| compound | space group | case | functional | remark | result |
|---|---|---|---|---|---|
| Zr3C2N | - | (10-10) film, about 8 Å thick ({211} on the underlying cubic axes) | PBEsol | - | D(E) averaged from about 0.2 eV below to about 0.2 eV above EF 0.612 states/eV per atom |
| Ru2RhAl3 | P-3m1 | - | LDA | - | D(E) averaged from about 0.2 eV below to about 0.2 eV above EF 0.554 states/eV per atom |
| AgCu2Al | P4mm | (110) surface plane, 8.7 Å film | r2SCAN+D3(BJ)+SOC | - | D(E) averaged from about 0.2 eV below to about 0.2 eV above EF 0.351 states/eV per atom |
| NbWMo2C2 | P21 | (001) surface, 12.1 Å film | r2SCAN | - | D(E) averaged from about 0.2 eV below to about 0.2 eV above EF 0.613 states/eV per atom |
| BaAgSi | Immm | (100) surface plane, 6.7 Å film | HISS | - | D(E) averaged from about 0.2 eV below to about 0.2 eV above EF 0.568 states/eV per atom |
| BaRh2Zn2 | I4/mmm | (100) surface, 11.2 Å film | vdW-DF3-opt2 | doubtful | D(E) averaged from about 0.2 eV below to about 0.2 eV above EF 0.685 states/eV per atom |
| B2 RhGa | Pm-3m | (110) surface, 10.6 Å film | PBEsol | - | D(E) averaged from about 0.2 eV below to about 0.2 eV above EF 0.368 states/eV per atom |
| Fe6Ga | R-3m | (0001) surface plane, 5.7 Å film | HISS | doubtful: the cells may be in different spin or electronic states, so their differences needn't come from the stated change | D(E) averaged from about 0.2 eV below to about 0.2 eV above EF 0.260 states/eV per atom; spin polarization ratio near the Fermi energy 6.96 %; max. atomic spin moment ms 3.394 μB |
| YRhGa | Pnma | (010) surface plane, 6.4 Å film | r2SCAN | - | D(E) averaged from about 0.2 eV below to about 0.2 eV above EF 0.522 states/eV per atom |
| ZrMnRh2 | Fm-3m | (110) surface plane, 6.6 Å film | r2SCAN | - | D(E) averaged from about 0.2 eV below to about 0.2 eV above EF 0.556 states/eV per atom; spin polarization ratio near the Fermi energy -20.67 %; max. atomic spin moment ms 4.160 μB |
| SrAg2Zn | R3m | (11-20) surface plane, 9.1 Å film | r2SCAN | - | D(E) averaged from about 0.2 eV below to about 0.2 eV above EF 0.404 states/eV per atom |
| CaSc4Pd5 | P4/mmm | (110) surface plane, 7.0 Å film | HSE06 | - | D(E) averaged from about 0.2 eV below to about 0.2 eV above EF 0.498 states/eV per atom |
| HfTiPd4Al2 | P-6m2 | (11-20) surface plane, 8.4 Å film | HISS | - | D(E) averaged from about 0.2 eV below to about 0.2 eV above EF 0.429 states/eV per atom |
| La5Au | P4/mmm | (110) surface plane, 5.3 Å film | PBEsol | - | D(E) averaged from about 0.2 eV below to about 0.2 eV above EF 1.741 states/eV per atom |
| Ni6BSn2 | Fm-3m | - | r2SCAN | - | D(E) averaged from about 0.2 eV below to about 0.2 eV above EF 0.618 states/eV per atom |
| Ni3CuAl3 | R3m | (11-20) surface plane, 4.0 Å film | LDA | - | D(E) averaged from about 0.2 eV below to about 0.2 eV above EF 1.044 states/eV per atom; spin polarization ratio near the Fermi energy -38.65 %; max. atomic spin moment ms 0.649 μB |
| Ba2IrPdIn4 | Amm2 | (010) surface plane, 11.3 Å film | LDA | - | D(E) averaged from about 0.2 eV below to about 0.2 eV above EF 0.605 states/eV per atom |
| Pt8PdAl2 | C2/m | (001) surface plane, 5.9 Å film | r2SCAN | - | D(E) averaged from about 0.2 eV below to about 0.2 eV above EF 0.745 states/eV per atom |
| CaPtSi | P21/c | (010) surface plane, 5.7 Å film | PBEsol | - | D(E) averaged from about 0.2 eV below to about 0.2 eV above EF 0.479 states/eV per atom |
| WMoIrAg | - | (001) film, about 10 Å thick (on the ordered crystal's own axes) | TM | - | D(E) averaged from about 0.2 eV below to about 0.2 eV above EF 0.984 states/eV per atom |
| Y2SiSe | I41/amd | - | r2SCAN | - | D(E) averaged from about 0.2 eV below to about 0.2 eV above EF 0.141 states/eV per atom |
| MgCo4Ge6 | I-42m | (001) surface, 8.6 Å film | PBEsol | doubtful: the average over energy may be far from the value at the Fermi level itself, and can even change the other way | D(E) averaged from about 0.2 eV below to about 0.2 eV above EF 0.380 states/eV per atom |
| Ba6Pd2Zn | - | (11-20) film, about 8 Å thick (on the ordered crystal's own axes) | r2SCAN | - | D(E) averaged from about 0.2 eV below to about 0.2 eV above EF 0.897 states/eV per atom |
| Nb2PdSi2 | P4/mbm | (100) surface plane, 12.8 Å film | vdW-DF2 | - | D(E) averaged from about 0.2 eV below to about 0.2 eV above EF 0.760 states/eV per atom |
| Sc6IrCo5 | Cmmm | (010) surface plane, 19.7 Å film | r2SCAN+rVV10 | - | D(E) averaged from about 0.2 eV below to about 0.2 eV above EF 0.475 states/eV per atom; max. atomic spin moment ms 1.480 μB |
| TiNi5 | Cmmm | (010) surface, 5.3 Å film | r2SCAN | - | D(E) averaged from about 0.2 eV below to about 0.2 eV above EF 1.120 states/eV per atom |
| TaCu2 | P6/mmm | (11-20) surface plane, 10.5 Å film | vdW-DF3-opt1 | - | D(E) averaged from about 0.2 eV below to about 0.2 eV above EF 0.770 states/eV per atom |
| Ti4Fe2As3 | - | (010)-oriented slab, about 11 Å thick ({10-10} on the underlying hexagonal axes) | optPBE-vdW | - | D(E) averaged from about 0.2 eV below to about 0.2 eV above EF 0.911 states/eV per atom; spin polarization ratio near the Fermi energy -18.70 %; max. atomic spin moment ms 2.265 μB |
| SrMg2PtIn | I4mm | (100) surface plane, 6.6 Å film | r2SCAN | - | D(E) averaged from about 0.2 eV below to about 0.2 eV above EF 0.547 states/eV per atom |
| AgBrCl | Cm | - | mBEEF | - | D(E) averaged from about 0.2 eV below to about 0.2 eV above EF 0.774 states/eV per atom; avg. Fermi velocity vF 2.982 10⁵ m/s |
| Sr3Ca4 | - | (101)-oriented slab, about 9 Å thick ({710} on the underlying cubic axes) | PBEsol | - | D(E) averaged from about 0.2 eV below to about 0.2 eV above EF 1.484 states/eV per atom |
| W6Mo | Fmmm | (010) surface plane, 8.9 Å film | PBEsol | doubtful | D(E) averaged from about 0.2 eV below to about 0.2 eV above EF 0.801 states/eV per atom |